Calculated properties

O'3-sodium nickel dioxide [C2/m, #12]; r2SCAN+U; nearest neighbours (Ni–O) 1.90 Å; nearest neighbours (Na–O) 2.31 Å
BiCu(PO4)2 [P21/m]; r²SCAN; nearest neighbours (P–O) 1.51 Å; nearest neighbours (Cu–O) 1.87 Å; nearest neighbours (Bi–O) 2.19 Å
rhombohedral potassium lutetium sulfide (KLuS<sub>2</sub>) [R-3m, #166]; r²SCAN; nearest neighbours (Lu–S) 2.71 Å; nearest neighbours (K–S) 3.17 Å
hexagonal barium oxide chloride (Ba<sub>4</sub>OCl<sub>6</sub>) [P6<sub>3</sub>mc, #186]; r2SCAN+rVV10; nearest neighbours (Ba–O) 2.50 Å; nearest neighbours (Ba–Cl) 3.12 Å
monoclinic MgBe<sub>2</sub>Se<sub>3</sub> [Cc, #9]; r²SCAN; nearest neighbours (Be–Se) 2.23 Å; nearest neighbours (Mg–Se) 2.52 Å
hexagonal Sr<sub>6</sub>GaN<sub>5</sub> [P6<sub>3</sub>/mcm, #193]; r²SCAN; nearest neighbours (Ga–N) 1.89 Å; nearest neighbours (Sr–N) 2.59 Å
cubic Ca<sub>6</sub>ZrSe<sub>8</sub> [Fm-3m, #225]; r2SCAN+rVV10; nearest neighbours (Zr–Se) 2.73 Å; nearest neighbours (Ca–Se) 2.93 Å
HoMoO4F [P21/c, No. 14]; r²SCAN; nearest neighbours (Mo–O) 1.73 Å; nearest neighbours (Ho–F) 2.20 Å
monoclinic ytterbium oxide hydroxide; r²SCAN; nearest neighbours (O–H) 0.96 Å; nearest neighbours (Yb–O) 2.23 Å
orthorhombic LiLa<sub>4</sub>NiO<sub>8</sub> [Cmmm, #65]; r2SCAN+U; nearest neighbours (Ni–O) 1.84 Å; nearest neighbours (Li–O) 1.92 Å; nearest neighbours (La–O) 2.35 Å
monoclinic Al<sub>2</sub>V<sub>4</sub>O<sub>9</sub> [C2/c, #15]; r2SCAN+U; nearest neighbours (Al–O) 1.86 Å; nearest neighbours (V–O) 1.92 Å
monoclinic tritin octafluoride (Sn<sub>3</sub>F<sub>8</sub>) [P2<sub>1</sub>/c, #14]; r2SCAN+rVV10; nearest neighbours (Sn–F) 1.96 Å
Ta2O5 [Cmcm]; r²SCAN; nearest neighbours (Ta–O) 1.83 Å
α-gallium germanium telluride; r2SCAN+rVV10; nearest neighbours (Ga–Ge) 2.43 Å; nearest neighbours (Ga–Te) 2.66 Å
defect chalcopyrite CdIn2Te4 [I-4]; r2SCAN+rVV10; nearest neighbours (In–Te) 2.80 Å; nearest neighbours (Cd–Te) 2.83 Å
O1-CoO2 [P-3m1]; r2SCAN+U+rVV10; nearest neighbours (Co–O) 1.87 Å
orthorhombic Mg<sub>2</sub>OS [Pmmn, #59]; r²SCAN; nearest neighbours (Mg–O) 2.01 Å; nearest neighbours (Mg–S) 2.55 Å
Ba5TeS4 [C2/m]; r2SCAN+rVV10; nearest neighbours (Ba–S) 3.17 Å; nearest neighbours (Ba–Te) 3.37 Å
Sr2MgAs2 [Cmc21]; r2SCAN+rVV10; nearest neighbours (Mg–As) 2.64 Å; nearest neighbours (Sr–As) 3.05 Å
chromium germanium carbide MAX phase; r²SCAN; nearest neighbours (Cr–C) 2.02 Å; nearest neighbours (Cr–Ge) 2.64 Å
rhombohedral Ga<sub>7</sub>S<sub>10</sub> [R32, #155]; r²SCAN; nearest neighbours (Ga–S) 2.21 Å
monoclinic CuInTiS<sub>3</sub> [P2<sub>1</sub>/m, #11]; r²SCAN; nearest neighbours (Cu–S) 2.26 Å; nearest neighbours (Ti–S) 2.36 Å; nearest neighbours (In–S) 2.99 Å
tetragonal DyBi<sub>2</sub>O<sub>4</sub>Br [P4/mmm, #123]; r²SCAN; nearest neighbours (Bi–O) 2.23 Å; nearest neighbours (Dy–O) 2.38 Å; nearest neighbours (Bi–Br) 3.48 Å
orthorhombic V<sub>4</sub>Fe<sub>2</sub>Si<sub>5</sub> [Ibam, #72]; r²SCAN; nearest neighbours (Fe–Si) 2.35 Å; nearest neighbours (Si–Si) 2.36 Å; nearest neighbours (V–Si) 2.36 Å